Computed values

r²SCAN run on Ru3IrB4 (P-6m2) finished: density = 10.98 g/cm³, energy above competing phases = 12 meV/atom, cohesive energy = 6.69 eV/atom, states at Fermi level = 0.29 per eV per atom
r²SCAN run on Co₁₈Ge₁₇B (Cm) finished: density = 8.02 g/cm³, energy above competing phases = 81 meV/atom, cohesive energy = 4.38 eV/atom, states at Fermi level = 0.27 per eV per atom
HSEsol run on Ag₈In₈AsTe₇S₇At (P1) finished: density = 5.80 g/cm³, energy above competing phases = 44 meV/atom
r²SCAN run on CoNi₅Cu₅ZnH₆ (Pmmm) finished: density = 8.40 g/cm³, energy above competing phases = 50 meV/atom, cohesive energy = 3.49 eV/atom, states at Fermi level = 0.35 per eV per atom
r²SCAN run on LiZr₂TaN₄ (P4/mmm) finished: density = 8.11 g/cm³, energy above competing phases = 71 meV/atom, cohesive energy = 6.58 eV/atom, states at Fermi level = 0.17 per eV per atom
r²SCAN run on CuGe₂N₃ (Cmc2₁) finished: density = 5.70 g/cm³, energy above competing phases = 104 meV/atom, cohesive energy = 4.36 eV/atom
r²SCAN run on Sr₂ZnO₃ (C2/c) finished: density = 5.30 g/cm³, energy above competing phases = 10 meV/atom, cohesive energy = 4.79 eV/atom
r2SCAN+U run on YbCo₇F₁₆ (C2) finished: density = 5.49 g/cm³, energy above competing phases = 76 meV/atom, states at Fermi level = 0.46 per eV per atom
r2SCAN+U+rVV10 run on TiWSiO₄(PO₄)₂ (P1̄) finished: density = 3.72 g/cm³, energy above competing phases = 44 meV/atom
r2SCAN+rVV10 run on Ca₂BiI (Fd3̄m) finished: density = 4.91 g/cm³, energy above competing phases = 26 meV/atom, cohesive energy = 3.46 eV/atom
r²SCAN run on Zr2N (P4/mmm) finished: density = 6.80 g/cm³, energy above competing phases = 85 meV/atom, cohesive energy = 6.69 eV/atom, states at Fermi level = 0.49 per eV per atom
r²SCAN run on CeBiHf₆Si₈O₃₂ (I4̄) finished: density = 6.66 g/cm³
r2SCAN+rVV10 run on Sr₃Bi₃Ge₃(OH)₂Se₉F (C2/m) finished: density = 5.67 g/cm³, cohesive energy = 3.80 eV/atom
r²SCAN run on LiMgPO₄ (R3) finished: density = 2.55 g/cm³, energy above competing phases = 36 meV/atom, cohesive energy = 5.31 eV/atom
r²SCAN run on YIr₃ (P6₃/mmc) finished: density = 15.78 g/cm³, energy above competing phases = 1 meV/atom, cohesive energy = 7.01 eV/atom, states at Fermi level = 0.77 per eV per atom
r2SCAN+rVV10 run on SrLaSbO (P4/nmm) finished: density = 5.73 g/cm³, cohesive energy = 5.31 eV/atom